Computed values

| Crystal | Case | Method | Remark | Quadrupole coupling C_Q of ¹¹⁵In [MHz] |
|---|---|---|---|---|
| InGaZnO4 (amorphous, quench rate = 270 K/ps) | In atom (bonded to 6 O; 3.32 Å from the defect) at an O vacancy (charge +2; the missing O was bonded to 1 In and 2 Zn; nearest metals Zn at 1.9 Å, Zn at 2.3 Å, In at 2.4 Å, Zn at 3.3 Å and In at 3.3 Å) | HSE06 on r2SCAN geometries | such values missed their lab check, which had only other elements; a learned potential made the glass | 174 |